r2SCAN+rVV10 gives one Na atom on free-standing pristine graphene sheet under 6% biaxial tension (where the adatom comes to rest) (remark: the spin state depends on the k-mesh) a local magnetic moment on the Na atom from Hirshfeld partitioning of 0.00 μ_B and a total magnetic moment of 0 μ_B.